DFT-PBEsol gives the (110) surface of TiNbAl (space group I4mm) a work function of 4.68 eV. DFT-r2SCAN predicts that a (1 0 1)-oriented orthorhombic Sc2B3C surface (space group Cmcm) has a work function of 3.72 eV. DFT-r2SCAN predicts that a (1 1 0)-oriented orthorhombic Y3Zr2Sn2Ge surface (space group Cmcm) has a work function of 3.16 eV. DFT-r2SCAN predicts that a (1 0 0)-oriented cubic Ca4Rh3H12 surface (space group Im-3m) has a work function of 1.65 eV. DFT-r2SCAN gives the (10-12) surface of HfTi3N4 (space group P63/mmc) a work function of 3.40 eV. DFT-r2SCAN predicts that the (10-12) surface of Mg2Cu3Si (space group P63/mmc) has a work function of 3.52 eV. DFT-r2SCAN predicts that a (1 0 1)-oriented tetragonal LaMg8 surface (space group I4/mmm) has a work function of 3.65 eV. DFT-r2SCAN predicts that a (0 1 0)-oriented orthorhombic Cr7Nb5O24 surface (space group Cmm2) has a work function of 6.14 eV. DFT-r2SCAN predicts that a (1 0 1)-oriented tetragonal LaNi2SbP surface (space group P4/nmm) (NSP calculation) has a work function of 3.04 eV. DFT-r2SCAN predicts that a (1 0 -1)-oriented monoclinic HfTi4N surface (space group C2/c) has a work function of 3.47 eV. DFT-r2SCAN gives the (0001) surface of TmV17B36 (space group P6/mmm) a work function of 3.33 eV. DFT-r2SCAN predicts that the (1 0 0) facet of tetragonal Hf2N (dihafnium nitride) (space group I4_1/amd) has a work function of 3.27 eV.